r²SCAN predicts that a (11-21)-oriented surface of Mn3Fe3BP2 (#189) has a surface energy of 1.9 J/m².

r²SCAN predicts that NiInAlBr6 (P21/m) (remark: the magnetic order is undecided) has a largest atomic moment of 1.57 μB, a magnetisation of 0.07 T and a lead of parallel spins over the best other order of -3 meV per magnetic atom.

a learned potential predicts that BaCa4Pt2In (#140) (pair: Ba Ca) has a cost of the cheapest exchange of two atoms by a learned potential, in cells that it relaxed and DFT didn't of -0.35 eV and a height of the lowest other order in the smallest cells, or in any if it lies clearly below the crystal, by a learned potential, in cells that it relaxed and DFT didn't of -25 meV per atom.

r²SCAN gives a (001)-oriented surface of CuNbS3 (#62) a surface energy of 0.2 J/m².

r²SCAN gives a (101)-oriented surface of La2Pt (#62) a surface energy of 0.4 J/m².

r²SCAN predicts that Sc6Ta2C7 (C2/m) (remark: the magnetic order is undecided) has a net magnetic moment of 0.1 μB per atom.

r²SCAN predicts that Ti2V2SnC3 (P63/mmc) (remark: the magnetic order is undecided) has a largest atomic moment of 0.61 μB, a magnetisation of 0.18 T, a size of the spin polarisation at Fermi level of 48 % and a lead of parallel spins over the best other order of -0.3 meV per magnetic atom.

r²SCAN gives a (210)-oriented surface of Al2GeSe (#33) a surface energy of 0.7 J/m².